Calculated properties

1. In3GaN4 (space group Cm), Cm order with 46% unlike pairs: DFT-PBEsol (remark: doubtful: it relaxed to a cell whose proportions differ from the given one's by over 8%) energy relative to the Cm order with 42% unlike pairs -12.44 meV/atom
2. ordered AlP0.25As0.75 (space group Cc): DFT (LDA) (remark: doubtful: it includes the strain energy of another functional's geometry) energy relative to the Cm order with 42% unlike pairs 0.010 meV/atom
3. MgZn3O4 (space group Pm): SevenNet-0 (machine-learned potential) energy relative to the Cm order with 42% unlike pairs 0.250 meV/atom
4. ordered CdSe0.25Te0.75 (space group Cm), Cm ordered phase, 46% dissimilar pairs: DFT-PBE (remark: doubtful: it includes the strain energy of another functional's geometry) energy relative to the Cm order with 42% unlike pairs -2.283 meV/atom